DFT results

the reaction H2O* → OH* + H* on Ru(10-15) precovered with 1.8 acac per nm², 1.69 nm² cell, acac: acetylacetonate by rev-vdW-DF2 => magnitude of the transition state's imaginary frequency (rigid slab) 1030 cm-1, net Bader charge on the adsorbate in the transition state -0.29 e, zero-point correction to the forward barrier -0.20 eV
the reaction Pt(MeCp)(CH3)2* → Pt(MeCp)(CH3)* + CH3* on Si-terminated PtSi(011) (axes b < a < c) by rev-vdW-DF2 => magnitude of the transition state's imaginary frequency (rigid slab) 213 cm-1, net Bader charge on the adsorbate in the transition state -1.42 e